compound & system & theory & remark & result \\
\hline
amorphous HfO2 with 6.7 OH per nm² & Si atom (bonded to O and 3 C) of intact adsorbed SiMe3(OEt), coverage 0.84 per nm² & r2SCAN+rVV10 & one small patch, and a learned potential made the glass & silicon–oxygen bond length 1.70 Å; shortest Si–C bond length 1.86 Å; longest Si-C bond distance 1.87 Å; height z (z = 0 at the top heavy atom of the adsorbate-free surface) 0.0 Å \\
α-cristobalite SiO$_2$(101) surface with 2.4 OSi(CH3)3 and 2.4 OH groups per nm² & surface Si atom (bonded to O and 2 C, and to O of the adsorbate; 1.4 Å below the adsorbate-free surface's top heavy atom) beside reacted CF3COOH (turned into C3H4F3O2 (with CH3 from the slab, on Si)), coverage 0.61 × 10¹⁴ cm⁻² & r2SCAN+rVV10 & one of several forms of this termination; other products may be lower & silicon–oxygen bond length 1.65 Å; silicon–carbon bond length 1.85 Å; Si(surface)-O(adsorbate) bond distance 1.66 Å \\